First-principles data

## CuSc2Ge2 (space group C2/m, #12), W replacing Sc (15-fold site), site fraction 1/12
GGA-PBEsol results
average DOS within approximately ±0.4 eV of the Fermi level: 0.499 states/eV per atom

## antiferrodistortive TiSrO3, In replacing Sr, site fraction 1/8
PET-OMat-S (machine-learned potential) results
remark: doubtful: the cell's symmetry or starting geometry may have kept it from a lower structure
ΔE_sub: 5.3 eV

## Zn5HgS3Se3 (space group Pmm2, #25), N replacing S (site 2 of 3), site fraction 1/6
AM05 results
theoretical maximum gap around the Fermi energy: 0.903 eV
theoretical electronic gap between occupied and empty levels: 0.000 eV

## SrTeO4, (100) film, about 8 Å thick, with Se for the outermost O
HISS results
electron affinity: 4.5 eV

## baddeleyite (ZrO2), (110) face, 10.9 Å thick
DFT-LDA results
electron affinity: 2.5 eV
experiment: ZrO2 (phase not stated): electron affinity = 2.5 eV

## Al2In2TiHf3 (space group I4mm, #107)
GGA-PBEsol results
mean atomic volume: 19 Å3/atom

## La5B2N4O2 (space group P-1), neutral B vacancy, 26-atom cell
HSE12s results
average DOS within approximately ±0.4 eV of the Fermi level: 0.149 states/eV per atom

## Na2KSb, (110) film, approximately 8 Å thick, with Li on the outermost Na sites
DFT-LDA results
theoretical band gap: 0.3 eV

## Ti2ZrTe6 (space group P-31m, #162)
HSE06 hybrid DFT results
average DOS within approximately ±0.4 eV of the Fermi level: 0.250 states/eV per atom

## Cu4PtCo (space group P-3m1, #164), (10-10) face, 4.5 Å thick
HSE12s results
remark: doubtful: it includes the strain energy of another functional's geometry
specific surface energy: 1.6 J/m2

## scheelite-type WCaO4, Cd replacing Ca, site fraction 1/8
HSE06 hybrid DFT results
theoretical maximum gap around the Fermi energy: 5.345 eV
theoretical electronic gap between occupied and empty levels: 5.345 eV

## Al3PtNb2 (space group R-3m, #166)
r2SCAN meta-GGA results
bulk elastic modulus: 181 GPa

## W4VTa3 (space group P4/mmm, #123), (110) face, 9.0 Å thick
GGA-PBEsol results
specific surface energy: 3.1 J/m2

## Ti2MoAl5 (space group P4/mmm), neutral Mo vacancy, 32-atom cell
r2SCAN meta-GGA results
average displacement of first-nearest-neighbor atoms away from the defect site: -0.011 Å
maximum atomic displacement in the host lattice: 0.058 Å

## Pb2NaKBr6 (space group R3, #146)
HISS results
theoretical maximum gap around the Fermi energy: 3.734 eV
theoretical electronic gap between occupied and empty levels: 3.734 eV

## Cu7Ag3 (space group P4/mmm, #123), (101) face, 11.2 Å thick
GGA-PBEsol results
average DOS within approximately ±0.2 eV of the Fermi level: 0.273 states/eV per atom

## Bi4Ag4Pb3Ca (space group Cm, #8)
WC results
remark: doubtful: it includes the strain energy of another functional's geometry
heat of formation: -0.1 eV/atom

## Sc4TaP5 (space group Immm)
MACE-MPA-0 (machine-learned potential) results
Hill shear modulus: 83.67 GPa
aggregate Young's modulus Y (VRH): 201.2 GPa
maximum phonon frequency at Γ (simulation cell): 353.9 cm^-1
Hill-averaged Poisson ratio: 0.203
longitudinal sound speed in the polycrystalline material: 6.832 km/s
polycrystalline transverse sound velocity: 4.173 km/s

## Ga2Zn2YSr (space group C2/m, #12)
r2SCAN meta-GGA results
average DOS within approximately ±0.4 eV of the Fermi level: 0.346 states/eV per atom

## Cd3Zn3Se5Te (space group P3m1)
r2SCAN+D3(BJ)-ATM results
theoretical maximum gap around the Fermi energy: 0.960 eV
theoretical electronic gap between occupied and empty levels: 0.960 eV

## Pd4P (space group I41/a), (110) surface, 7.2 Å film
MACE-MPA-0 (machine-learned potential) results
specific surface energy: 1.2 J/m2

## Al3BNP3 (space group Cm, #8), (010) face, 3.5 Å thick
HSE12 results
theoretical Eg (direct): 3.428 eV

## Na3Sr2CaSb2Bi (space group Amm2, #38), neutral vacant Bi site, periodic cell with 36 atoms
r2SCAN meta-GGA results
average displacement of first-nearest-neighbor atoms away from the defect site: -0.049 Å
maximum atomic displacement in the host lattice: 0.289 Å

## Al2Ru (space group I4/mmm, #139), Pd replacing Al, 25% Pd-doped
DFT-LDA results
remark: doubtful
total spin moment per cell: 0.152 Bohr magnetons
largest local magnetic moment (spin contribution): 0.062 Bohr magnetons

## Al4VO7 (space group Cmcm, #63), neutral vacant Al site (site 2 of 2), periodic cell with 48 atoms
r2SCAN meta-GGA results
total spin moment per cell: 9 Bohr magnetons
largest local magnetic moment (spin contribution): 2.392 Bohr magnetons

## Cs2CaI2Cl2 (space group I4/mmm)
HSE06 hybrid DFT results
heat of formation: -2.0 eV/atom

## AlPd5Ta (space group P4/mmm, #123)
mBEEF results
average DOS within approximately ±0.4 eV of the Fermi level: 0.436 states/eV per atom

## In5Al (space group Cmmm), neutral Al vacancy, 36-atom cell, Al-rich
HSE06 hybrid DFT results
remark: doubtful: it includes the strain energy of another functional's geometry
E_f: -0.1 eV

## Sc2SbBi (space group R-3m, #166), neutral vacant Sc site, 28-atom supercell, referenced to the pure elements
r2SCAN+SOC results
E_f: 3.4 eV

## PtZr2Si2Ge (space group Pmn2_1, #31), (100) face, 4.0 Å thick
HSEsol results
theoretical band gap: 0.0 eV

## In8Au (space group I4/mmm, #139), (101) face, 8.2 Å thick
HISS results
work function: 4.0 eV

## Ti3PbO7 (space group P2_1/m, #11), Zr replacing Ti (site 3 of 3), site fraction 1/12
HSE06 hybrid DFT results
remark: doubtful: it includes the strain energy of another functional's geometry
ΔE_sub: -0.7 eV